First-principles data

Q: What does rev-vdW-DF2 give for the reaction Ru(EtCp)* + O* → Ru(cyclo[C(CHCH3)CHCHCHCH])* + OH* on Ru(0001) (remark: the barrier may be too low, as DFT didn't follow the whole path)?
A: The C-H distance in the transition state (breaking bond) is 1.55 Å, the H-O distance in the transition state (forming bond) is 1.09 Å, the magnitude of the transition state's imaginary frequency (rigid slab) is 522 cm-1, the net Bader charge on the adsorbate in the transition state is -0.52 e and the zero-point correction to the forward barrier is -0.16 eV.

Task: estimate the rev-vdW-DF2 result for the dissociation of adsorbed CH2C(O)O into adsorbed CHC(O)O and H on Mo(321).
Answer: C-H distance in the transition state (breaking bond) 1.63 Å, magnitude of the transition state's imaginary frequency (rigid slab) 1012 cm-1, net Bader charge on the adsorbate in the transition state -1.69 e and zero-point correction to the forward barrier -0.15 eV